orthorhombic IrSi in Pnma, Si-rich by 0.2 at.% by RPBE + transition-state theory with r²SCAN vibrations (remark: the same calculation in r2SCAN missed its lab check on diffusion in compounds; the perfect crystal would probably distort at 0 K; a lower path may exist; the crystal distorts easily, so it may depend on the cell; may not be converged with the cell's size) => Ea of the net-transport (non-tracer) diffusivity of Ir along b at 300 °C 2.25 eV, log10 of the mass-transport (non-tracer) diffusion coefficient of Ir along the b axis in cm²/s at 100 °C -37.3, log10 of the mass-transport (non-tracer) diffusion coefficient of Ir along the b axis in cm²/s at 300 °C -26.6, log10 of the mass-transport (non-tracer) diffusion coefficient of Ir along the b axis in cm²/s at 400 °C -23.7